{"compound": "Ga-Zn-O in the amorphous phase (Ga:Zn at. ratio 5:1)", "system": "Ga atom (bonded to 6 O; 3.35 Å from the defect) at interstitial H (charge -1; as H on metal; nearest metals Ga at 1.5 Å, Zn at 2.2 Å, Ga at 2.7 Å, Ga at 3.0 Å and Ga at 3.3 Å)", "method": "HSE06 on r²SCAN geometries", "remark": "such values missed their lab check; a learned potential made the glass; usually not the lowest form at this charge; includes a lasting rearrangement of the glass", "quadrupole coupling C_Q of ⁷¹Ga [MHz]": 24.2}